Calculated properties

polar Pca2₁ Hf$_{0.5}$Zr$_{0.5}$O$_2$ containing Ba on 3.12% of cation sites together with compensating O-site vacancies on 1.56% of O sites, (111) film at -1% biaxial strain, one quasi-random Zr16Hf15BaO63 cell, lowest unconstrained path found for polarization reversal in 32 formula units
functional: LDA
remark: not checked against measurements
polarisation switching barrier: 38.5 meV per formula unit

polar orthorhombic (Pca21) ZrO2 with Sc on 12.5% of the cation sites and compensating vacancies on 3.12% of the O sites, (001) film at +2% biaxial strain, one quasi-random Zr28Sc4O62 cell, uniform polarization reversal through the tetragonal structure
functional: r²SCAN+rVV10
remark: not checked against measurements; the polar phase is strongly distorted; probably an upper bound; the tetragonal structure is distorted
polarisation switching barrier: 16.0 meV per formula unit

Mg-substituted wurtzite BeO (41.7% cation-site substitution), stress-free, one quasi-random Be28Mg20O48 cell, uniform polarization reversal through the layered hexagonal structure
functional: LDA
remark: not checked against measurements
polarisation switching barrier: 168.0 meV per formula unit
reaction energy of polarization switching, E$_{final}$ − E$_{initial}$, without dopant rearrangement: 0.2 meV per formula unit

cation-codoped polar orthorhombic Hf$_{0.5}$Zr$_{0.5}$O$_2$ containing La (6.25% of cation sites) and Ta (6.25% of cation sites), (001) film at 0% biaxial strain, one quasi-random Hf14Zr14La2Ta2O64 cell, uniform polarization reversal through the tetragonal structure
functional: r²SCAN+rVV10
remark: not checked against measurements; probably an upper bound
polarisation switching barrier: 43.3 meV per formula unit

wurtzite AlN with Y on 33.3% of the cation sites, (0001) film at -3% biaxial strain, one quasi-random Al32Y16N48 cell, uniform polarization reversal through the layered hexagonal structure
functional: PBEsol
remark: not checked against measurements
polarisation switching barrier: 457.7 meV per formula unit
reaction energy of polarization switching, E$_{final}$ − E$_{initial}$, without dopant rearrangement: 3.7 meV per formula unit

O-substituted wurtzite Al$_{0.75}$Sc$_{0.25}$N (anion-site fraction 6.25%) with compensating cation vacancies (cation-site fraction 2.08%), (0001) film at +2% biaxial strain, one quasi-random Al35Sc12N45O3 cell, uniform polarization reversal through the layered hexagonal structure
functional: PBEsol
remark: not checked against measurements
polarisation switching barrier: 125.8 meV per formula unit
reaction energy of polarization switching, E$_{final}$ − E$_{initial}$, without dopant rearrangement: 8.3 meV per formula unit

polar Pca2₁ HfO$_2$ containing Sc on 6.25% of cation sites together with compensating O-site vacancies on 1.56% of O sites, (001) film at 0% biaxial strain, one quasi-random Hf30Sc2O63 cell, uniform polarization reversal through the tetragonal structure
functional: r2SCAN
remark: not checked against measurements
polarisation switching barrier: 70.8 meV per formula unit
reaction energy of polarization switching, E$_{final}$ − E$_{initial}$, without dopant rearrangement: 6.0 meV per formula unit
half the switched polarization along c: 48.7 μC/cm2

wurtzite-type Al$_{0.75}$Sc$_{0.25}$N doped with hafnium on 2.08% of the cation sites and carbon on 2.08% of the anion sites, stress-free, one quasi-random Al35Sc12HfCN47 cell, uniform polarization reversal through the layered hexagonal structure
functional: HSE06 on r²SCAN+rVV10 geometries
remark: not checked against measurements
polarisation switching barrier: 107.4 meV per formula unit

polar Pca2₁ Hf$_{0.5}$Zr$_{0.5}$O$_2$ containing Sr on 3.12% of cation sites together with compensating O-site vacancies on 1.56% of O sites, (001) film at -1% biaxial strain, one quasi-random Zr16Hf15SrO63 cell, uniform polarization reversal through the tetragonal structure
functional: LDA
remark: not checked against measurements
polarisation switching barrier: 48.7 meV per formula unit
reaction energy of polarization switching, E$_{final}$ − E$_{initial}$, without dopant rearrangement: 30.0 meV per formula unit
half the switched polarization along c: 52.8 μC/cm2

cation-codoped polar orthorhombic ZrO$_2$ containing Sr (3.12% of cation sites) and Mo (3.12% of cation sites), stress-free, one quasi-random Zr30SrMoO64 cell, lowest unconstrained path found for polarization reversal in 32 formula units
functional: r2SCAN
remark: not checked against measurements
polarisation switching barrier: 11.5 meV per formula unit

cation-codoped polar orthorhombic HfO$_2$ containing Sc (3.12% of cation sites) and V (3.12% of cation sites), stress-free, one quasi-random Hf30ScVO64 cell, uniform polarization reversal with oxygen crossing the cation planes, through Pbcm
functional: r²SCAN+rVV10
remark: not checked against measurements
polarisation switching barrier: 157.4 meV per formula unit
reaction energy of polarization switching, E$_{final}$ − E$_{initial}$, without dopant rearrangement: -0.9 meV per formula unit
half the switched polarization along c: 71.7 μC/cm2

polar orthorhombic (Pca21) HfO2 with Ti on 12.5% of the cation sites, (111) film at +2% biaxial strain, one quasi-random Hf28Ti4O64 cell, uniform polarization reversal through the tetragonal structure
functional: HSE06 on r²SCAN+rVV10 geometries
remark: not checked against measurements; the tetragonal structure is distorted
polarisation switching barrier: 52.9 meV per formula unit

wurtzite-structure GaN containing 8.33 at.% lithium and 16.7 at.% titanium relative to total cations, stress-free, one quasi-random Ga36Ti8Li4N48 cell, uniform polarization reversal through the layered hexagonal structure
functional: r²SCAN+rVV10
remark: not checked against measurements
polarisation switching barrier: 284.7 meV per formula unit
reaction energy of polarization switching, E$_{final}$ − E$_{initial}$, without dopant rearrangement: -2.5 meV per formula unit
half the switched polarization along c: 131.2 μC/cm2

wurtzite-structure AlN containing 16.7 at.% calcium and 16.7 at.% silicon relative to total cations, (0001) film at -2% biaxial strain, one quasi-random Al32Ca8Si8N48 cell, lowest unconstrained path found for polarization reversal in 48 formula units
functional: r²SCAN+rVV10
remark: not checked against measurements
polarisation switching barrier: 67.0 meV per formula unit

wurtzite-structure AlN containing 16.7 at.% magnesium and 16.7 at.% hafnium relative to total cations, (0001) film at -3% biaxial strain, one quasi-random Al32Mg8Hf8N48 cell, uniform polarization reversal through the layered hexagonal structure
functional: r²SCAN+rVV10
remark: not checked against measurements
polarisation switching barrier: 484.6 meV per formula unit
reaction energy of polarization switching, E$_{final}$ − E$_{initial}$, without dopant rearrangement: -5.8 meV per formula unit
half the switched polarization along c: 134.1 μC/cm2

polar Pca2₁ Hf$_{0.5}$Zr$_{0.5}$O$_2$ containing Y on 12.5% of cation sites together with compensating O-site vacancies on 3.12% of O sites, (001) film at +2% biaxial strain, one quasi-random Hf14Zr14Y4O62 cell, uniform polarization reversal with oxygen crossing the cation planes, through Pbcm
functional: PBEsol
remark: not checked against measurements
polarisation switching barrier: 169.2 meV per formula unit
reaction energy of polarization switching, E$_{final}$ − E$_{initial}$, without dopant rearrangement: 19.6 meV per formula unit
half the switched polarization along c: 70.1 μC/cm2

polar orthorhombic (Pca21) ZrO2 with Sc on 3.12% of the cation sites and H on 1.56% of the anion sites, stress-free, one quasi-random Zr31ScO63H cell, uniform polarization reversal through the tetragonal structure
functional: r²SCAN+rVV10
remark: not checked against measurements
polarisation switching barrier: 41.4 meV per formula unit
reaction energy of polarization switching, E$_{final}$ − E$_{initial}$, without dopant rearrangement: 3.1 meV per formula unit
half the switched polarization along c: 52.3 μC/cm2

polar orthorhombic (Pca21) ZrO2, (101) film at -3% biaxial strain, uniform polarization reversal with oxygen crossing the cation planes, through Pbcm
functional: LDA
remark: not checked against measurements
polarisation switching barrier: 93.0 meV per formula unit
half the switched polarization along c: 63.1 μC/cm2

polar orthorhombic (Pca21) Hf0.25Zr0.75O2 with Ti on 6.25% of the cation sites, stress-free, one quasi-random Zr23Hf7Ti2O64 cell, uniform polarization reversal with oxygen crossing the cation planes, through Pbcm
functional: LDA
remark: not checked against measurements
polarisation switching barrier: 125.5 meV per formula unit
reaction energy of polarization switching, E$_{final}$ − E$_{initial}$, without dopant rearrangement: 0.3 meV per formula unit
half the switched polarization along c: 66.9 μC/cm2

substoichiometric polar Pca2_1 Hf$_{0.5}$Zr$_{0.5}$O$_2$ with uncompensated oxygen vacancies occupying 3.12% of the O sublattice, (001) film at -2% biaxial strain, one quasi-random Hf16Zr16O62 cell, uniform polarization reversal with oxygen crossing the cation planes, through Pbcm
functional: PBEsol
remark: not checked against measurements
polarisation switching barrier: 118.2 meV per formula unit
reaction energy of polarization switching, E$_{final}$ − E$_{initial}$, without dopant rearrangement: 2.0 meV per formula unit
half the switched polarization along c: 64.7 μC/cm2

Ca-substituted wurtzite ZnO (8.33% cation-site substitution), (0001) film at +1% biaxial strain, one quasi-random Zn44Ca4O48 cell, uniform polarization reversal through the layered hexagonal structure
functional: HSE06 on r²SCAN+rVV10 geometries
remark: not checked against measurements
polarisation switching barrier: 206.4 meV per formula unit

polar orthorhombic (Pca21) Hf0.25Zr0.75O2 with Sr on 6.25% of the cation sites and compensating vacancies on 3.12% of the O sites, stress-free, one quasi-random Zr23Hf7Sr2O62 cell, uniform polarization reversal with oxygen crossing the cation planes, through Pbcm
functional: LDA
remark: not checked against measurements
polarisation switching barrier: 124.4 meV per formula unit
reaction energy of polarization switching, E$_{final}$ − E$_{initial}$, without dopant rearrangement: 0.5 meV per formula unit
half the switched polarization along c: 62.3 μC/cm2

wurtzite-structure AlN containing 25 at.% magnesium and 12.5 at.% tantalum relative to total cations, (0001) film at -3% biaxial strain, one quasi-random Al30Mg12Ta6N48 cell, uniform polarization reversal through the layered hexagonal structure
functional: LDA
remark: not checked against measurements
polarisation switching barrier: 425.1 meV per formula unit
reaction energy of polarization switching, E$_{final}$ − E$_{initial}$, without dopant rearrangement: -1.0 meV per formula unit
half the switched polarization along c: 139.6 μC/cm2